compound & system & method & remark & change in the atom-averaged electrostatic potential difference V(Bi2Se3) − V(polar layer) [V] \\
\hline
heterobilayer of Bi2Se3 stacked on polar α-In2Se3 & 1×1 on 1×1 cells, the polar layer strained to fit, as the polar layer's dipole switches from away from Bi2Se3 to toward it & rev-vdW-DF2 with spin-orbit coupling & not checked against measurements; rough, as the gap is nearly or fully closed & 0.870 \\